- AlLiP₂S₆ (space group C2/c, monoclinic), T/K = 300: r²SCAN+rVV10 median MFP of heat-carrying phonons 34 nm, median vg of heat-carrying phonons 2.9 km s⁻¹, median heat-carrier lifetime 9.8 ps
- CuAu-ordered GaAlN2 (space group P-4m2): r²SCAN percent change in lattice parameter a per 1% change in volume 0.33, Δc/c0 in percent at a ΔV/V0 of 1% 0.33